First-principles data

crystal  space group  case  method  density of states within about 0.4 eV of the Fermi energy [states/eV per atom]
Ca<sub>2</sub>NbNi<sub>3</sub>As<sub>4</sub>  No. 21  substitutional La on the Ca site, 1 in 6  DFT (r2SCAN)  0.476